Simulation summary

Q: What does DFT (r2SCAN) give for TaNb2Si2 in P4/mbm?
A: The volume-normalized absorption cross section of a small nanosphere in water (400–700 nm) is 14 μm²/μm³ and the volume-normalized absorption cross section of a small nanosphere in water (700–1350 nm) is 4.7 μm²/μm³.